DFT results

formula	symmetry	case	method	remark	result
F-capped α-cristobalite SiO<sub>2</sub> (101) facet (4.9 F per nm²) further modified by swapping out single O atoms for 2 F each at a density of 1.2 swaps per nm²	-	removal of one surface atom as SiF4(g), 1.63 nm² slab cell	r2SCAN+rVV10	not checked against measurements; an upper bound	removal energy (at the easiest site found, with any ligands taken from the surface) 2.33 eV
InGaZnO<sub>4</sub>	P2/m, monoclinic	silicon incorporated on the gallium sublattice (Si<sub>Ga</sub>), ordered cations, ground-state configuration in each charge state	DD-r2SCAN	not checked against measurements	lowest principal value of the elastic dipole (positive if it expands the crystal) (charge +1, Fermi level at the valence band top) -8.3 eV; middle principal value of the elastic dipole (positive if it expands the crystal) (charge +1, Fermi level at the valence band top) -4.3 eV; highest principal value of the elastic dipole (positive if it expands the crystal) (charge +1, Fermi level at the valence band top) 4.2 eV
bare TiN(100) slab	-	reaction [C6H5S]* + Ru(tmm)(CO)3 → [C6H5S]Ru(tmm)(CO)2* + CO (Ru(tmm)(CO)3 = tricarbonyl(trimethylenemethane)ruthenium) at a full inhibitor layer of benzenethiol (bound by PhSH → C6H5S* + ½ H2; 2.8 per nm²), less one molecule per cell,, in-plane cell area 1.78 nm²	r2SCAN+rVV10	not checked against measurements	reaction energy (from the separated reactants to the adsorbed products) 0.19 eV; reaction energy (from the separated reactants to the separated products) 0.43 eV
(0001) face of beta-Si<sub>3</sub>N<sub>4</sub> carrying 6.0 NH<sub>2</sub> sites and 6.0 NH sites per nm²	-	band of the bend of NH bonded to two Si (the higher in wavenumber of 2 such; one mode per cell) at the reacting site before the step N-H* + Hf(NMe2)4 → N-Hf(NMe2)3* + HNMe2, 1.5 nm² per periodic cell	PBEsol	not checked against measurements; rough, from few k-points	infrared intensity (per cell, summed over both in-plane directions) 240 km/mol
Σ9 (114)[1-10] symmetric tilt grain boundary in diamond-cubic C	-	-	r2SCAN	not checked against measurements; a lower structure may exist	work of separation to the crystal's plain, relaxed faces 10.83 J/m²
amorphous In2O3	-	In atom (bonded to 6 O at 2.06 to 2.45 Å), defect-free, quenched sample 2	HSE06 on r2SCAN geometries	such values missed their lab check, which had only other elements; a learned potential made the glass	quadrupole coupling C_Q of ¹¹⁵In -285 MHz
chlorine substituting for oxygen in amorphous indium gallium zinc oxide (In:Ga:Zn = 1:3:2)	-	E<sub>F</sub> − E<sub>CBM</sub> = 0, vs. ½Cl<sub>2</sub> and ½O<sub>2</sub>	HSE06	a learned potential made the glass; not checked against measurements; some of its traps are shallow in r2SCAN, and may ionise in a larger cell	standard deviation over sites of the formation energy (charge -1) 0.53 eV
substitutional Cl on the O site in amorphous In-Ga-O (In:Ga = 2:1)	-	mean across sites	HISS	a learned potential made the glass; not checked against measurements; some sites trap no further electrons; some of its traps are shallow in r2SCAN, and may ionise in a larger cell	transition level below conduction band (+1/-1) -0.69 eV
Rh on Mo's site in free-standing monolayer 2H-MoTe2	-	-	r2SCAN+rVV10 + SOC	such values missed their lab check	transition level above valence band (+2/+1) -0.47 eV; transition level below conduction band (+2/+1) 1.51 eV; transition level relative to the vacuum level (+2/+1) -5.41 eV; transition level above valence band (+1/0) 0.16 eV; transition level below conduction band (+1/0) 0.88 eV; transition level relative to the vacuum level (+1/0) -4.79 eV
Si(100)-(2×1), with one Cl on each dimer atom	-	C atom (in C3H6O; bonded to 3 H and C; one of 2 alike) of reacted acetone (inserted into a surface Si-Si bond), coverage 0.85 per nm²	HSE06 ΔSCF on r2SCAN+rVV10 geometries	other products may be lower	core-level C 1s binding energy (from the vacuum level of the adsorbate-free surface, calibrated to one measured line) 289.78 eV
gas-phase ion-pair formation e⁻ + ZnEt(NEtMe) → ZnEt⁻ + NEtMe⁺ (rearranged) + e⁻	-	-	ωB97M-V//ωB97X-D3(BJ)	not checked against measurements	thermochemical threshold energy at 0 K 7.36 eV
a-Si<sub>2</sub>N<sub>2</sub>O surface with 1.7 NH<sub>2</sub> nm⁻², 3.4 OH nm⁻² and 3.4 NH nm⁻²	-	reaction O-H* + Si2H6 → O-SiH3* + SiH4, in-plane cell area 1.18 nm²	ωB97M-V//r2SCAN+rVV10	not checked against measurements; its edge-sharing tetrahedra may be unusually reactive; one patch of a glass that a learned potential made; the slab has a lower form	reaction energy (from the separated reactants to the adsorbed products) -1.41 eV; reaction energy (from the separated reactants to the separated products) -1.14 eV; desorption energy of the gaseous product 0.27 eV
pristine ruthenium (0001) substrate	-	surface Ru atom (bonded to 9 Ru, and to Ge of the adsorbate; level with the adsorbate-free surface's top heavy atom; one of 3 alike) beside reacted GeCl4 (split into ClGe (on Ru) and 3 × Cl (on Ru)), coverage 0.99 × 10¹⁴ cm⁻²	PBEsol ΔSCF on r2SCAN+rVV10 geometries	its lab check passed, but had no case like this; other products may be lower	core-level Ru 3d5/2 binding energy (from the Fermi level, calibrated to one measured line) 279.58 eV; core-level Ru 3d5/2 binding-energy shift (relative to the substrate's own line) -0.41 eV
dissociation of S<sub>2</sub>F<sub>2</sub> into SSF and F in the gas phase	-	parent molecule: disulfur difluoride	r2SCAN-D4//ωB97X-D3(BJ)	not checked against measurements	bond dissociation energy at 0 K 3.15 eV
Cu2O(100) with 5.6 bridging OH per nm² (a model of copper's native oxide)	-	tetrakis(ethylmethylamido)hafnium adsorbed, 1.43 nm² cell	r2SCAN+rVV10	-	change in the cell's dipole moment on adsorption (positive if its positive end points outward) 0.08 e Å; zero-point correction to the adsorption energy 0.05 eV; harmonic entropy of adsorption (250 °C, 1 bar) -266 J/(mol K)
monoclinic HfO<sub>2</sub>	P2<sub>1</sub>/c, monoclinic	interstitial fluorine paired with tin incorporated on the hafnium sublattice (F<sub>i</sub>–Sn<sub>Hf</sub>), q = -1	r2SCAN	such values missed their lab check, which had only other elements	initial-state Hf 4f binding-energy shift from the perfect crystal (one atom 1.9 Å from the defect's centre) -0.23 eV; initial-state Hf 4f binding-energy shift from the perfect crystal (one atom 3.9 Å from the defect's centre) -0.05 eV; initial-state Hf 4f binding-energy shift from the perfect crystal (one atom 4.3 Å from the defect's centre) -0.29 eV